SiC in P3m1 | GGA-PBE | ΔH$_{f}$: -0.27 eV/atom; vs measured: SiC (phase not stated): formation enthalpy -65.29 kJ/mol (298.15 K)
CuAuK$_{2}$O$_{4}$ in Amm2 | SevenNet-0 (machine-learned potential) | ΔH$_{f}$: -0.94 eV/atom
tetragonal MoO$_{2}$ | GGA-PBE | ΔH$_{f}$: -1.78 eV/atom; vs measured: formation enthalpy -130 kcal/mol (tetragonal, TiO2 type, 298 K)
Mo$_{2}$NbZr in P2/m | PET-MAD-S 1.6 (machine-learned potential) | ΔH$_{f}$: 0.05 eV/atom
AlAuSSe in Cc | GGA-PBE | ΔH$_{f}$: -0.61 eV/atom
Ga$_{3}$InTe$_{2}$Se$_{2}$ in P3m1 | vdW-DF (remark: doubtful: it includes the strain energy of another functional's geometry) | ΔH$_{f}$: -0.43 eV/atom
GaIn2N3 in P-3m1 | PET-OMAD-S (machine-learned potential) | ΔH$_{f}$: 0.09 eV/atom
NbHfN$_{2}$ in P4/mmm | GGA-PBEsol | ΔH$_{f}$: -1.60 eV/atom
K3SbO3 in I-43m | GGA-PBEsol | ΔH$_{f}$: -1.56 eV/atom
MoSnTe$_{4}$ in P2/m | r²SCAN | ΔH$_{f}$: -0.10 eV/atom
Mo$_{2}$S$_{3}$Se in P-6m2 | PBE+D3(BJ) | ΔH$_{f}$: -0.92 eV/atom
Ni$_{4}$GeSi in C2/m | MACE-MPA-0 (machine-learned potential) | ΔH$_{f}$: -0.39 eV/atom